At the vdW-DF-cx level, neutral selenium on the bismuth site (Se_Bi) in Po2Bi2Se (space group R-3m) (35-atom cell, μi = μi(pure element)) (remark: doubtful: it includes the strain energy of another functional's geometry) shows a formation energy E_f of 1.25 eV.
At the PBEsol level, BaSrMgHgN (space group Pmmm) shows a heat of formation of -0.50 eV per atom.